DFT results

| Crystal | Case | Theory | O-Hf-O angle [degrees] |
|---|---|---|---|
| gaseous HfCp2(OH)2 | name: bis(cyclopentadienyl)dihydroxohafnium | ωB97X-D3(BJ) | 102 |